Simulation summary

At the DFT-r2SCAN level, Ga substituting for Zn in chalcopyrite ZnSnAs2 (space group I-42d) (1 in 8) shows a lattice constant a of 5.895 Å, a lattice constant c of 11.78 Å, a mean distance from the doped site to its 4 nearest neighbours of 2.484 Å and a change in volume per atom of 1.108 %.

According to DFT-HSE06, the (010) surface plane of Sn2VBaF8 (space group #2) (d_slab = 11.0 Å) has a calculated band gap of 2.20 eV.